| Formula | Space group | Theory | Result |
|---|---|---|---|
| scandium monosilicide | Cmcm | r²SCAN | interband ε2 at 0.5 eV 63; interband ε2 at 0.75 eV 36; interband ε2 at 1 eV 21; interband ε2 at 1.25 eV 19; interband ε2 at 1.5 eV 16; interband ε2 at 2 eV 13 |
| La2NiPdGe4 | Amm2 | r²SCAN | interband ε2 at 3 eV 13; interband ε2 at 5 eV 9.1 |
| TiVMo4 | C2/m | r²SCAN | interband ε2 at 3 eV 21; interband ε2 at 5 eV 16 |
| La3Pd2Sn7 | Cmmm | r²SCAN | interband ε2 at 0.5 eV 61; interband ε2 at 0.75 eV 45; interband ε2 at 1 eV 44; interband ε2 at 1.25 eV 37; interband ε2 at 1.5 eV 29; interband ε2 at 2 eV 20 |
| Cr2PdC | R3m | r²SCAN | interband ε2 at 0.5 eV 36; interband ε2 at 0.75 eV 56; interband ε2 at 1 eV 44; interband ε2 at 1.25 eV 36; interband ε2 at 1.5 eV 34; interband ε2 at 2 eV 20 |
| NdNi2Si2 | I4/mmm | r²SCAN | interband ε2 at 3 eV 9.9; interband ε2 at 5 eV 8.8 |
| SrLa5 | P4/mmm | r²SCAN | interband ε2 at 0.5 eV 57; interband ε2 at 0.75 eV 51; interband ε2 at 1 eV 51; interband ε2 at 1.25 eV 43; interband ε2 at 1.5 eV 33; interband ε2 at 2 eV 20 |
| Sr2Pt3CuZn4 | P-4m2 | r²SCAN | interband ε2 at 0.5 eV 65; interband ε2 at 0.75 eV 41; interband ε2 at 1 eV 41; interband ε2 at 1.25 eV 33; interband ε2 at 1.5 eV 23; interband ε2 at 2 eV 16 |
| Y4RuIn2 | C2/m | r²SCAN | interband ε2 at 3 eV 10; interband ε2 at 5 eV 7.4 |
| Cu6Ga2Al | C2/m | r²SCAN | interband ε2 at 0.5 eV 69; interband ε2 at 0.75 eV 35; interband ε2 at 1 eV 22; interband ε2 at 1.25 eV 15; interband ε2 at 1.5 eV 15; interband ε2 at 2 eV 16 |
| KCu4Sb2 | R-3m | r²SCAN | interband ε2 at 0.5 eV 5.1; interband ε2 at 0.75 eV 5.0; interband ε2 at 1 eV 5.8; interband ε2 at 1.25 eV 4.7; interband ε2 at 1.5 eV 5.2; interband ε2 at 2 eV 6.8 |
| BaAg2AlS4 | I222 | r²SCAN | interband ε2 at 0.5 eV 14; interband ε2 at 0.75 eV 8.3; interband ε2 at 1 eV 4.4; interband ε2 at 1.25 eV 2.5; interband ε2 at 1.5 eV 2.5; interband ε2 at 2 eV 1.9 |
| Ba2InBi4 | I4/mmm | r2SCAN+rVV10 | interband ε2 at 0.5 eV 52; interband ε2 at 0.75 eV 32; interband ε2 at 1 eV 27; interband ε2 at 1.25 eV 20; interband ε2 at 1.5 eV 16; interband ε2 at 2 eV 11 |
| BaAg2BiSb | P4/nmm | r2SCAN+rVV10 | interband ε2 at 0.5 eV 19; interband ε2 at 0.75 eV 21; interband ε2 at 1 eV 11; interband ε2 at 1.25 eV 7.0; interband ε2 at 1.5 eV 5.4; interband ε2 at 2 eV 11 |
| SrMg2Cu2Ge2 | R-3m | r²SCAN | interband ε2 at 0.5 eV 6.8; interband ε2 at 0.75 eV 3.3; interband ε2 at 1 eV 1.5; interband ε2 at 1.25 eV 5.2; interband ε2 at 1.5 eV 11; interband ε2 at 2 eV 14 |
| Li2Pd2Cd2InSn | P-4m2 | r²SCAN | interband ε2 at 0.5 eV 79; interband ε2 at 0.75 eV 27; interband ε2 at 1 eV 10; interband ε2 at 1.25 eV 7.5; interband ε2 at 1.5 eV 6.7; interband ε2 at 2 eV 8.0 |
| LaAgAsO | P4/nmm | r²SCAN | interband ε2 at 0.5 eV 23; interband ε2 at 0.75 eV 24; interband ε2 at 1 eV 5.0; interband ε2 at 1.25 eV 2.1; interband ε2 at 1.5 eV 1.7; interband ε2 at 2 eV 1.6 |
| SrCaZn2Sn2 | P-3m1 | r²SCAN | interband ε2 at 0.5 eV 2.0; interband ε2 at 0.75 eV 0.15; interband ε2 at 1 eV 7.0; interband ε2 at 1.25 eV 27; interband ε2 at 1.5 eV 26; interband ε2 at 2 eV 34 |
| Ni3Au2Zn4 | C2/m | r²SCAN | interband ε2 at 3 eV 13; interband ε2 at 5 eV 6.9 |
| AgZn2 | Cmcm | r²SCAN | interband ε2 at 3 eV 16; interband ε2 at 5 eV 2.8 |
| TiVSb | Pmmn | r²SCAN | interband ε2 at 0.5 eV 41; interband ε2 at 0.75 eV 39; interband ε2 at 1 eV 34; interband ε2 at 1.25 eV 29; interband ε2 at 1.5 eV 27; interband ε2 at 2 eV 22 |
| Ca6CuN | C2/m | r2SCAN+rVV10 | interband ε2 at 0.5 eV 55; interband ε2 at 0.75 eV 35; interband ε2 at 1 eV 18; interband ε2 at 1.25 eV 13; interband ε2 at 1.5 eV 7.6; interband ε2 at 2 eV 4.7 |
| CaLaMgIn | F-43m | r²SCAN | interband ε2 at 0.5 eV 25; interband ε2 at 0.75 eV 53; interband ε2 at 1 eV 21; interband ε2 at 1.25 eV 21; interband ε2 at 1.5 eV 21; interband ε2 at 2 eV 27 |
| SrLaMg2 | P4/mmm | r²SCAN | interband ε2 at 0.5 eV 58; interband ε2 at 0.75 eV 42; interband ε2 at 1 eV 29; interband ε2 at 1.25 eV 23; interband ε2 at 1.5 eV 21; interband ε2 at 2 eV 13 |